1. W$_2$CrSe$_4$Te$_2$ (P3m1, #156), +0.75% (0001) biaxial strain: GW (G₀W₀@PBE) theoretical smallest direct gap 0.702 eV
2. Zn2SnSiAs4 (I-4): DFT-HSE06 theoretical smallest direct gap 1.374 eV
3. CO (Pnma), at 0.5 GPa: HSE06+D3 theoretical smallest direct gap 7.441 eV
4. C$_3$H$_6$MoN$_2$O$_6$ (P2$_1$/m, #11): GW (G₀W₀@r2SCAN) theoretical smallest direct gap 5.537 eV
5. SiCl4 (I-43m), at 1.5 GPa: LDA (VWN) theoretical smallest direct gap 5.624 eV
6. W2MoSe4Te2 (P3m1): HSE06+D3 theoretical smallest direct gap 1.404 eV, hole mass (harmonic mean over directions) 0.709 m_e
7. GeSe2 (Fdd2): r2SCAN0 theoretical smallest direct gap 3.503 eV; vs measured: GeSe2 (P21/c): band gap 2.5 eV (crystalline)
8. AgSbSe (Pnma, #62), under uniaxial strain of +0.8% in the [001] direction: B3LYP (remark: doubtful: the run may have ended in a false, metastable or unconverged electronic or spin state) theoretical smallest direct gap 0.258 eV
9. Cs3Li3As2 (R-3m): DFT-HSE06 theoretical smallest direct gap 2.105 eV
10. CsH$_3$Cd$_2$S$_2$O$_{10}$ (C2/m, #12), using the CsH$_3$Cu$_2$S$_2$O$_{10}$ cell parameters: DFT-HSE06 theoretical smallest direct gap 5.193 eV
11. MgZn$_4$STe$_4$ (I$\bar{4}$m2, #119), under uniaxial strain of +1.5% in the [110] direction: DFT-r2SCAN theoretical smallest direct gap 1.789 eV
12. Cd$_3$Mg$_3$S$_2$Se$_4$ (P3m1, #156), uniaxial [11$\bar{2}$0] strain of -3%, laterally clamped: DFT-HSE06 theoretical smallest direct gap 2.210 eV, hole mass (harmonic mean over directions) 0.517 m_e, energy relative to the unstrained cell 6.357 meV/atom, uniaxial stress, positive in tension -2.425 GPa